Computed values

Hf5Pb2O12 [#5] by DFT-PBE → density 8.71 g/cm^3, E_hull (compound itself excluded from the hull) 46 meV per atom, atomisation energy per atom 6.89 eV per atom
MoCrO3 [#148] by r2SCAN+rVV10 → density 6.51 g/cm^3